| Formula | Space group | Case | Method | Calculated bandgap energy [eV] |
|---|---|---|---|---|
| Ti4SbN2S | P-6m2, #187 | - | optB88-vdW | 0.0 |
| Cu5In | C2/m, #12 | -1.5% biaxial strain in the (001) plane | r2SCAN | 0.0 |
| ScGaN2 | P3m1, #156 | -4.5% uniaxial strain along [1-100] | PBEsol | 2.2 |
| WIrGe | F-43m, #216 | - | HSE06 | 0.0 |
| In2Al2As3Sb | R3m, #160 | - | r2SCANh | 0.4 |
| Nb4CN | P-3m1 | - | AM05 | 0.0 |
| RbBrF2 | R-3m, #166 | -2.25% biaxial strain in the (0001) plane | PBEsol+D3(BJ) | 2.7 |
| CuZnBi | F-43m | on the lattice of CuSnBi | HSE06 | 0.0 |
| CaCo2Si2 | I4/mmm, #139 | +1.2% biaxial strain in the (001) plane | PBEsol+DMFT | 0.0 |
| Ti2Se | P4/nmm, #129 | on the lattice of Zr2Se | WC | 0.0 |
| Cu2TaNbO6 | C2/m, #12 | - | HSE06 | 2.6 |
| TaNbCo3Cu | R3m, #160 | - | HSE12s | 0.0 |